Calculated properties

compound	case	theory	remark	solute binding energy at the most stable site relative to a substitutional site in bulk Mo, negative if bound [eV]
Re impurity in the bcc-Mo Σ3(110) twist GB	solute coverage of one atom per 0.84 nm²	RPBE	the same calculation in r2SCAN missed its lab check	-0.15